Relaxed structures from a DFT study of Zr on Si's site at the Frank partial of interstitial type in Si (Fd-3m)

They can include metastable forms and reference structures, such as a clean host or a free molecule. Learned potentials proposed many of the starting structures, and made any amorphous part.

The defect in the dipole's cell (Si623Zr, charge -2), relaxed in r2SCAN:
624
Lattice="20.0514 -20.3168 -0.0005 20.2121 20.3168 -0.0013 0 0 15.3992" pbc="T T T"
Si 25.349 -12.4 0.017
Si 25.367 -10.058 0.05
Si 18.637 -9.753 0.019
Si 14.104 -9.138 0.008
Si 20.888 -9.013 0.035
Si 14.133 -6.748 0.043
Si 25.575 6.775 0.031
Si 18.813 9.019 0.033
Si 25.604 9.168 -0.002
Si 21.064 9.765 0.012
Si 14.346 12.388 0.015
Si 27.654 -9.534 0.09
Si 27.653 -7.155 0.097
Si 20.919 -6.661 0.07
Si 29.915 -6.572 0.1
Si 23.2 -5.98 0.084
Si 16.367 -5.885 0.064
Si 29.972 -4.172 0.114
Si 23.248 -3.605 0.116
Si 16.388 -3.507 0.112
Si 25.542 -2.919 0.127
Si 11.809 -2.798 0.119
Si 18.665 -2.735 0.116
Zr 30.446 -0.237 0.113
Si 21.048 2.745 0.112
Si 27.937 2.854 0.093
Si 23.324 3.521 0.097
Si 16.46 3.605 0.129
Si 23.344 5.901 0.054
Si 16.505 5.979 0.09
Si 9.777 6.558 0.124
Si 18.785 6.667 0.069
Si 12.043 7.139 0.11
Si 12.043 9.52 0.09
Si 14.33 10.047 0.051
Si 25.542 -0.504 0.197
Si 18.719 -0.365 0.178
Si 20.993 0.374 0.17
Si 14.172 2.899 0.16
Si 9.756 4.163 0.172
Si 27.762 0.344 0.281
Si 14.182 0.481 0.275
Si 11.921 -0.288 0.424
Si 8.299 -1.336 1.476
Si 6.011 -1.137 1.603
Si 31.529 1.619 1.58
Si 33.743 -1.124 1.689
Si 5.945 1.124 1.66
Si 33.748 1.147 1.684
Si 3.834 1.952 1.747
Si 37.789 1.983 1.747
Si 22.082 18.347 1.739
Si 19.727 -19.146 1.762
Si 17.543 -15.989 1.849
Si 6.405 -4.77 1.843
Si 8.521 -3.631 1.844
Si 35.856 -1.946 1.777
Si 22.142 16.004 1.838
Si 19.932 19.157 1.761
Si 24.109 -16.065 1.874
Si 19.741 -15.202 1.863
Si 26.437 -13.256 1.941
Si 13.084 -13.133 1.884
Si 19.74 -12.869 1.903
Si 15.264 -12.188 1.899
Si 21.978 -12.146 1.92
Si 15.267 -9.836 1.931
Si 10.803 -9.549 1.898
Si 17.497 -9 1.948
Si 10.872 -7.179 1.891
Si 33.362 -4.79 1.933
Si 35.643 -4.249 1.878
Si 31.211 3.851 1.914
Si 6.355 4.736 1.899
Si 33.339 4.874 1.864
Si 28.831 7.23 1.891
Si 22.215 9.025 1.94
Si 28.899 9.599 1.895
Si 24.446 9.879 1.92
Si 17.718 12.152 1.917
Si 24.456 12.239 1.886
Si 19.954 12.879 1.896
Si 26.639 13.22 1.868
Si 19.946 15.212 1.856
Si 28.74 -10.448 2.02
Si 22.004 -9.81 1.957
Si 24.283 -9.186 1.977
Si 31.005 -7.499 2.019
Si 24.311 -6.822 2.007
Si 17.519 -6.64 1.985
Si 26.595 -6.211 2.025
Si 12.98 -6.005 1.972
Si 19.783 -5.877 1.999
Si 26.643 -3.804 2.048
Si 12.98 -3.577 2.034
Si 19.821 -3.515 2.035
Si 22.111 -2.791 2.045
Si 15.235 -2.722 2.044
Si 24.489 2.736 2.021
Si 19.894 3.528 2.033
Si 26.74 3.605 2.005
Si 19.929 5.891 1.995
Si 26.733 6.038 1.958
Si 13.112 6.207 2.038
Si 22.193 6.661 1.975
Si 15.395 6.823 2.012
Si 8.691 7.491 2.035
Si 15.42 9.184 1.979
Si 17.696 9.816 1.955
Si 10.956 10.438 2.017
Si 13.268 13.215 1.96
Si 28.935 -3.181 2.086
Si 22.154 -0.416 2.088
Si 24.433 0.34 2.12
Si 17.58 0.426 2.111
Si 17.606 2.8 2.056
Si 10.792 3.156 2.132
Si 13.073 3.801 2.075
Si 15.314 -0.331 2.171
Si 28.845 -0.736 2.374
Si 10.876 0.721 2.425
Si 8.822 -0.064 3.339
Si 30.907 0.149 3.305
Si 5.033 -1.93 3.551
Si 32.53 -1.57 3.6
Si 7.141 1.595 3.583
Si 34.699 1.956 3.619
Si 20.743 -18.344 3.695
Si 2.876 -1.163 3.656
Si 36.857 -1.139 3.695
Si 2.831 1.152 3.673
Si 36.84 1.177 3.693
Si 18.938 18.351 3.701
Si 20.818 -16 3.785
Si 23.038 -15.266 3.802
Si 16.462 -15.212 3.786
Si 23.07 -12.951 3.842
Si 16.418 -12.888 3.821
Si 18.634 -12.091 3.834
Si 11.948 -10.199 3.828
Si 9.72 -6.53 3.806
Si 5.199 -4.22 3.759
Si 9.746 -4.145 3.792
Si 32.258 -3.868 3.817
Si 7.44 3.879 3.821
Si 29.941 4.246 3.835
Si 34.508 4.249 3.779
Si 29.968 6.615 3.829
Si 32.105 7.761 3.811
Si 25.601 9.168 3.848
Si 27.751 10.252 3.821
Si 21.069 12.108 3.825
Si 27.809 12.612 3.799
Si 23.285 12.914 3.807
Si 16.627 12.953 3.842
Si 23.242 15.237 3.768
Si 16.658 15.268 3.805
Si 18.874 16.007 3.782
Si 25.351 -12.396 3.867
Si 25.371 -10.053 3.9
Si 18.641 -9.749 3.87
Si 27.657 -9.526 3.94
Si 14.104 -9.135 3.86
Si 20.892 -9.008 3.886
Si 14.134 -6.746 3.896
Si 20.923 -6.656 3.92
Si 23.204 -5.973 3.935
Si 16.368 -5.883 3.914
Si 27.911 2.852 3.945
Si 23.328 3.519 3.942
Si 23.344 5.9 3.902
Si 16.505 5.979 3.94
Si 18.785 6.668 3.917
Si 25.573 6.776 3.881
Si 18.813 9.019 3.882
Si 12.042 9.52 3.94
Si 21.064 9.766 3.862
Si 14.333 10.036 3.91
Si 14.352 12.373 3.881
Si 27.658 -7.144 3.951
Si 29.924 -6.565 3.959
Si 29.948 -4.167 4.002
Si 23.257 -3.597 3.965
Si 16.39 -3.506 3.961
Si 25.548 -2.892 3.984
Si 11.808 -2.798 3.969
Si 18.667 -2.734 3.964
Si 18.727 -0.365 4.022
Si 21.006 0.374 4.008
Si 21.051 2.745 3.958
Si 14.172 2.899 4.009
Si 16.459 3.605 3.978
Si 9.755 4.162 4.023
Si 9.776 6.557 3.975
Si 12.042 7.139 3.96
Si 25.557 -0.471 4.077
Si 14.18 0.482 4.122
Si 27.824 0.331 4.224
Si 11.921 -0.288 4.272
Si 8.297 -1.336 5.326
Si 31.373 1.374 5.349
Si 6.009 -1.137 5.454
Si 33.723 -1.103 5.537
Si 5.938 1.124 5.515
Si 33.664 1.16 5.49
Si 19.75 -19.147 5.631
Si 35.834 -1.941 5.608
Si 3.823 1.952 5.605
Si 37.822 1.988 5.629
Si 22.089 18.345 5.597
Si 19.942 19.157 5.623
Si 24.108 -16.065 5.725
Si 17.552 -15.985 5.707
Si 19.748 -15.199 5.717
Si 13.06 -13.184 5.73
Si 15.246 -12.213 5.748
Si 10.872 -7.178 5.743
Si 6.405 -4.769 5.694
Si 33.336 -4.731 5.748
Si 35.631 -4.244 5.723
Si 8.521 -3.63 5.695
Si 31.179 3.673 5.709
Si 6.355 4.737 5.749
Si 33.295 4.805 5.706
Si 24.456 12.24 5.736
Si 19.956 12.878 5.748
Si 26.64 13.22 5.721
Si 19.95 15.211 5.711
Si 22.145 16.002 5.69
Si 26.437 -13.255 5.791
Si 19.744 -12.867 5.755
Si 21.981 -12.144 5.771
Si 15.258 -9.854 5.781
Si 22.005 -9.809 5.808
Si 10.8 -9.547 5.752
Si 24.282 -9.185 5.827
Si 17.49 -9.009 5.798
Si 17.515 -6.647 5.835
Si 12.979 -6.004 5.824
Si 19.779 -5.881 5.848
Si 19.929 5.891 5.844
Si 26.724 6.037 5.811
Si 22.192 6.661 5.824
Si 28.817 7.244 5.758
Si 22.215 9.025 5.789
Si 15.422 9.179 5.834
Si 28.893 9.608 5.753
Si 17.698 9.814 5.806
Si 24.445 9.88 5.771
Si 17.72 12.151 5.77
Si 13.258 13.257 5.79
Si 28.741 -10.445 5.869
Si 31.006 -7.498 5.873
Si 24.309 -6.822 5.857
Si 26.591 -6.206 5.878
Si 26.632 -3.799 5.906
Si 12.98 -3.576 5.884
Si 19.818 -3.518 5.884
Si 22.107 -2.792 5.893
Si 15.235 -2.722 5.893
Si 22.141 -0.417 5.939
Si 24.476 2.737 5.876
Si 17.606 2.799 5.902
Si 19.894 3.527 5.879
Si 26.725 3.605 5.866
Si 13.073 3.801 5.925
Si 13.113 6.206 5.888
Si 15.396 6.819 5.865
Si 8.691 7.493 5.884
Si 10.958 10.439 5.868
Si 28.909 -3.151 5.954
Si 15.314 -0.331 6.016
Si 24.41 0.342 5.977
Si 17.578 0.425 5.952
Si 10.793 3.155 5.982
Si 28.835 -0.71 6.228
Si 10.88 0.72 6.274
Si 8.826 -0.064 7.187
Si 30.855 0.088 7.21
Si 5.036 -1.929 7.404
Si 7.148 1.595 7.428
Si 32.527 -1.578 7.457
Si 2.88 -1.161 7.512
Si 36.823 -1.14 7.539
Si 2.826 1.152 7.538
Si 36.776 1.176 7.525
Si 34.618 1.948 7.455
Si 18.913 18.356 7.547
Si 20.736 -18.345 7.571
Si 20.819 -16.001 7.639
Si 16.447 -15.22 7.634
Si 5.199 -4.219 7.611
Si 9.749 -4.143 7.642
Si 34.488 4.243 7.626
Si 23.243 15.237 7.621
Si 18.865 16.011 7.629
Si 23.038 -15.266 7.654
Si 23.069 -12.952 7.694
Si 16.409 -12.896 7.67
Si 25.351 -12.397 7.717
Si 18.626 -12.096 7.683
Si 11.946 -10.216 7.675
Si 18.636 -9.754 7.719
Si 14.1 -9.144 7.709
Si 20.887 -9.012 7.735
Si 7.598 -7.702 7.654
Si 14.132 -6.753 7.744
Si 9.721 -6.527 7.657
Si 32.252 -3.871 7.669
Si 7.441 3.88 7.67
Si 29.947 4.177 7.652
Si 29.976 6.564 7.659
Si 25.567 6.778 7.731
Si 32.099 7.737 7.658
Si 18.815 9.017 7.733
Si 25.601 9.171 7.698
Si 21.065 9.764 7.712
Si 27.749 10.255 7.678
Si 21.071 12.106 7.676
Si 14.343 12.398 7.716
Si 23.286 12.913 7.658
Si 16.624 12.958 7.69
Si 16.648 15.273 7.652
Si 25.369 -10.054 7.75
Si 27.656 -9.526 7.79
Si 27.656 -7.145 7.8
Si 20.918 -6.661 7.77
Si 29.92 -6.563 7.809
Si 23.198 -5.977 7.785
Si 16.365 -5.888 7.763
Si 29.939 -4.166 7.846
Si 23.243 -3.602 7.817
Si 16.387 -3.51 7.81
Si 25.528 -2.895 7.837
Si 11.81 -2.796 7.819
Si 18.663 -2.737 7.813
Si 21.041 2.744 7.808
Si 27.89 2.819 7.799
Si 23.315 3.522 7.793
Si 16.462 3.601 7.827
Si 23.338 5.902 7.753
Si 16.508 5.974 7.79
Si 9.777 6.558 7.824
Si 18.786 6.666 7.768
Si 12.044 7.139 7.809
Si 12.043 9.52 7.789
Si 14.329 10.053 7.751
Si 25.519 -0.474 7.936
Si 18.711 -0.367 7.868
Si 20.98 0.373 7.851
Si 14.173 2.898 7.858
Si 9.756 4.163 7.872
Si 14.184 0.481 7.971
Si 11.925 -0.288 8.122
Si 27.776 0.301 8.067
Si 8.303 -1.335 9.176
Si 31.353 1.345 9.227
Si 6.015 -1.136 9.305
Si 33.703 -1.106 9.404
Si 5.952 1.125 9.362
Si 33.639 1.156 9.366
Si 22.077 18.348 9.443
Si 19.688 -19.146 9.485
Si 6.406 -4.767 9.545
Si 8.522 -3.629 9.544
Si 35.817 -1.939 9.466
Si 3.842 1.953 9.452
Si 37.735 1.976 9.489
Si 22.14 16.005 9.539
Si 19.925 19.158 9.469
Si 24.111 -16.064 9.575
Si 17.535 -15.995 9.555
Si 19.735 -15.207 9.566
Si 26.438 -13.255 9.641
Si 13.054 -13.197 9.582
Si 19.735 -12.874 9.604
Si 15.238 -12.221 9.598
Si 21.973 -12.15 9.621
Si 15.254 -9.861 9.63
Si 10.8 -9.555 9.597
Si 17.485 -9.014 9.647
Si 10.873 -7.184 9.589
Si 33.331 -4.732 9.6
Si 35.626 -4.243 9.573
Si 31.167 3.65 9.554
Si 6.357 4.737 9.599
Si 33.282 4.79 9.56
Si 28.831 7.21 9.597
Si 22.215 9.024 9.641
Si 28.901 9.584 9.595
Si 24.444 9.879 9.621
Si 17.718 12.152 9.617
Si 24.456 12.239 9.587
Si 19.954 12.88 9.596
Si 26.638 13.224 9.57
Si 13.256 13.256 9.64
Si 19.945 15.213 9.558
Si 28.741 -10.447 9.718
Si 21.999 -9.815 9.657
Si 24.277 -9.191 9.676
Si 31.004 -7.502 9.718
Si 24.303 -6.829 9.706
Si 17.51 -6.652 9.684
Si 26.584 -6.213 9.727
Si 12.979 -6.007 9.672
Si 19.773 -5.886 9.698
Si 12.981 -3.578 9.733
Si 19.81 -3.523 9.735
Si 22.095 -2.798 9.744
Si 15.235 -2.723 9.743
Si 24.462 2.736 9.724
Si 19.893 3.526 9.733
Si 26.711 3.608 9.706
Si 19.929 5.89 9.696
Si 26.721 6.034 9.657
Si 13.113 6.205 9.737
Si 22.191 6.661 9.677
Si 15.397 6.819 9.709
Si 8.692 7.492 9.733
Si 15.422 9.18 9.673
Si 17.697 9.816 9.654
Si 10.958 10.437 9.715
Si 26.622 -3.807 9.75
Si 28.897 -3.157 9.796
Si 22.097 -0.422 9.782
Si 24.343 0.34 9.809
Si 17.58 0.424 9.808
Si 17.606 2.798 9.756
Si 10.794 3.156 9.831
Si 13.074 3.8 9.774
Si 15.315 -0.331 9.869
Si 28.818 -0.714 10.056
Si 10.882 0.721 10.124
Si 8.831 -0.065 11.038
Si 30.802 0.105 11.122
Si 5.034 -1.929 11.251
Si 32.485 -1.571 11.319
Si 7.153 1.595 11.281
Si 20.741 -18.346 11.394
Si 2.877 -1.162 11.356
Si 36.817 -1.14 11.392
Si 2.83 1.152 11.371
Si 36.694 1.173 11.409
Si 34.5 1.91 11.389
Si 18.908 18.357 11.397
Si 20.816 -16.003 11.485
Si 23.035 -15.267 11.502
Si 16.434 -15.234 11.484
Si 23.067 -12.954 11.542
Si 16.4 -12.907 11.52
Si 18.618 -12.104 11.532
Si 11.947 -10.216 11.522
Si 9.721 -6.53 11.503
Si 5.198 -4.218 11.459
Si 9.748 -4.145 11.491
Si 32.246 -3.871 11.521
Si 7.442 3.88 11.52
Si 29.959 4.16 11.511
Si 34.474 4.219 11.48
Si 29.984 6.55 11.512
Si 32.098 7.739 11.507
Si 25.601 9.167 11.549
Si 27.752 10.248 11.516
Si 21.069 12.108 11.524
Si 27.811 12.609 11.496
Si 23.284 12.914 11.507
Si 16.624 12.957 11.539
Si 23.241 15.237 11.468
Si 16.649 15.273 11.5
Si 18.864 16.011 11.478
Si 25.349 -12.4 11.566
Si 25.367 -10.058 11.599
Si 18.63 -9.761 11.568
Si 27.653 -9.533 11.638
Si 14.1 -9.144 11.558
Si 20.882 -9.019 11.585
Si 27.652 -7.154 11.647
Si 14.132 -6.752 11.593
Si 20.911 -6.668 11.619
Si 23.19 -5.987 11.633
Si 16.365 -5.887 11.613
Si 27.881 2.827 11.632
Si 23.321 3.521 11.65
Si 23.341 5.901 11.605
Si 16.506 5.979 11.639
Si 18.785 6.667 11.618
Si 25.571 6.775 11.582
Si 18.813 9.018 11.582
Si 12.043 9.517 11.638
Si 21.064 9.765 11.562
Si 14.332 10.038 11.594
Si 14.349 12.376 11.553
Si 29.917 -6.574 11.654
Si 29.934 -4.182 11.681
Si 23.236 -3.614 11.666
Si 16.387 -3.509 11.661
Si 25.519 -2.913 11.684
Si 11.81 -2.797 11.668
Si 18.663 -2.737 11.665
Si 25.435 -0.496 11.744
Si 18.715 -0.366 11.727
Si 20.986 0.373 11.716
Si 21.045 2.744 11.663
Si 14.173 2.898 11.709
Si 16.46 3.605 11.678
Si 9.757 4.162 11.722
Si 9.777 6.557 11.673
Si 12.043 7.138 11.658
Si 27.639 0.315 11.803
Si 14.184 0.481 11.823
Si 11.925 -0.288 11.973
Si 8.301 -1.337 13.025
Si 6.013 -1.137 13.153
Si 5.947 1.124 13.209
Si 19.724 -19.148 13.312
Si 35.795 -1.932 13.308
Si 33.671 -1.107 13.263
Si 33.413 1.149 13.303
Si 31.054 1.23 13.305
Si 3.834 1.952 13.296
Si 37.785 1.978 13.301
Si 22.082 18.346 13.29
Si 19.933 19.156 13.313
Si 24.109 -16.065 13.423
Si 17.539 -15.994 13.401
Si 19.736 -15.206 13.414
Si 13.051 -13.196 13.43
Si 15.236 -12.22 13.447
Si 10.802 -9.55 13.444
Si 10.872 -7.181 13.438
Si 6.406 -4.77 13.392
Si 33.349 -4.783 13.42
Si 35.627 -4.242 13.42
Si 8.522 -3.632 13.393
Si 31.178 3.593 13.408
Si 6.355 4.736 13.448
Si 33.269 4.791 13.403
Si 28.834 7.224 13.437
Si 28.9 9.593 13.439
Si 24.456 12.239 13.435
Si 19.953 12.88 13.446
Si 26.64 13.219 13.417
Si 19.945 15.213 13.406
Si 22.141 16.003 13.388
Si 26.436 -13.257 13.49
Si 19.736 -12.874 13.452
Si 21.973 -12.152 13.469
Si 15.255 -9.859 13.479
Si 21.998 -9.817 13.506
Si 24.274 -9.196 13.526
Si 17.486 -9.013 13.497
Si 17.512 -6.65 13.534
Si 12.979 -6.005 13.521
Si 19.776 -5.884 13.548
Si 19.929 5.891 13.546
Si 26.733 6.036 13.508
Si 22.192 6.662 13.527
Si 22.215 9.025 13.49
Si 15.42 9.184 13.526
Si 17.696 9.815 13.504
Si 24.445 9.879 13.47
Si 17.717 12.151 13.466
Si 13.263 13.22 13.473
Si 28.739 -10.45 13.567
Si 31.004 -7.508 13.565
Si 24.298 -6.836 13.554
Si 26.579 -6.228 13.573
Si 26.628 -3.828 13.598
Si 12.98 -3.576 13.583
Si 19.813 -3.521 13.586
Si 28.897 -3.161 13.617
Si 22.101 -2.797 13.596
Si 15.235 -2.722 13.594
Si 28.742 -0.693 13.64
Si 22.121 -0.421 13.649
Si 24.481 2.735 13.58
Si 17.606 2.8 13.606
Si 19.893 3.527 13.584
Si 26.736 3.603 13.562
Si 13.074 3.801 13.625
Si 13.113 6.206 13.587
Si 15.395 6.822 13.562
Si 8.691 7.489 13.583
Si 10.956 10.433 13.565
Si 15.314 -0.331 13.721
Si 24.382 0.34 13.672
Si 17.579 0.426 13.661
Si 10.793 3.156 13.682
Si 10.88 0.721 13.974
Si 8.826 -0.066 14.887
Si 5.036 -1.931 15.1
Si 7.148 1.595 15.129
Si 34.609 1.945 15.135
Si 20.744 -18.346 15.24
Si 32.589 -1.768 15.192
Si 2.879 -1.163 15.204
Si 36.821 -1.144 15.23
Si 2.832 1.151 15.22
Si 36.771 1.173 15.209
Si 18.912 18.356 15.24
Si 20.817 -16.003 15.333
Si 16.442 -15.221 15.33
Si 5.199 -4.22 15.308
Si 9.747 -4.145 15.341
Si 34.482 4.242 15.316
Si 27.811 12.61 15.346
Si 23.241 15.237 15.318
Si 16.65 15.271 15.347
Si 18.866 16.011 15.327
Si 23.036 -15.267 15.351
Si 23.067 -12.954 15.391
Si 16.409 -12.895 15.366
Si 18.627 -12.096 15.38
Si 11.948 -10.204 15.371
Si 9.721 -6.53 15.354
Si 32.31 -4.023 15.384
Si 7.441 3.88 15.369
Si 29.999 4.21 15.352
Si 29.986 6.588 15.357
Si 32.107 7.755 15.357
Si 27.754 10.249 15.366
Si 21.069 12.108 15.373
Si 23.285 12.913 15.357
Si 16.624 12.956 15.388
